| Formula | Space group | Theory | Formation energy [eV per atom] |
|---|---|---|---|
| Y4Os2Ni2SiGe7 | Cm | r2SCAN | -0.63 |